Simulation summary

According to DFT-r2SCAN, ScPd6Ag (space group P4/mmm) has an interband ε2 (0.5 eV) of 91, an interband ε2 (0.75 eV) of 45, an interband ε2 (1 eV) of 27, an interband ε2 (1.25 eV) of 22, an interband ε2 (1.5 eV) of 18 and an interband ε2 (2 eV) of 18.